DFT results

LiNaNH in Pnma, no. 62 / r²SCAN with spin–orbit coupling / VB spin splitting 0.00 meV / α (VB spin splitting) 0.00 eV Å / energy separation of the spin-split conduction bands 0.00 meV / linear spin-splitting coefficient of the conduction band 0.00 eV Å
YGeF7 in P2_1, no. 4 / r²SCAN with spin–orbit coupling / VB spin splitting 2 meV / energy separation of the spin-split conduction bands 0.00 meV
3R-gallium selenide / r²SCAN with spin–orbit coupling / VB spin splitting 0.00 meV / energy separation of the spin-split conduction bands 0.00 meV
C2H20CdN6O12S2 in P-1, no. 2 / r²SCAN with spin–orbit coupling / VB spin splitting 0.00 meV / α (VB spin splitting) 0.00 eV Å / energy separation of the spin-split conduction bands 0.00 meV / linear spin-splitting coefficient of the conduction band 0.00 eV Å